Computed values

HfZr2NbN4 (P4/mmm) / DFT (PBEsol) / cell volume per atom 11.4 A^3/atom
Ag2HgGeSe2Te2 (Fmm2), (110) surface, 9.2 Å film / DFT (PBEsol) / ionisation energy 5.21 eV
Ca2MgS3 (Immm) / HISS / calculated band-gap energy 4.17 eV
Zr2CoNi3Si4 (P-4m2), neutral nickel-on-cobalt antisite defect, pure-element reservoirs, 40-atom supercell / DFT (PBEsol) / formation energy -0.05 eV
1T-niobium(IV) sulfide (P-3m1) / rMGGAC / mean density of states in a window of roughly ±0.4 eV centred on E_F 0.526 states/eV per atom
NbCoP (P-62m), (10-10) surface plane, film 15.6 angstroms in thickness / PET-OMat-S (machine-learned potential) / specific surface energy 2.26 J/m^2
RbLiRhF6 (P312) / SevenNet-0+D3(BJ) (machine-learned potential) / cell volume per atom 16.3 A^3/atom
MgB2S4 (I4/m), (101) surface, 12.3 Å film / PBEsol+D3(BJ) (remark: doubtful: it includes the strain energy of another functional's geometry) / specific surface energy 0.58 J/m^2
Ta2TiSiC4 (P3m1), tungsten on the tantalum site (site 1 of 2), sublattice concentration 1/8 / DFT (PBEsol) / mean density of states in a window of roughly ±0.4 eV centred on E_F 0.424 states/eV per atom
Pb3CdTe4 (R-3m), (11-20) surface plane, film 9.0 angstroms in thickness / MACE-MPA-0 (machine-learned potential) / specific surface energy 0.13 J/m^2
ZrTaN3 (Pnma) / HSE06 hybrid DFT / calculated minimum direct band gap 0.469 eV
SbBO3 (P-1), sheet, 1L nanosheet / DFT-LDA / harmonic average of the effective mass of holes over crystal directions 0.862 m₀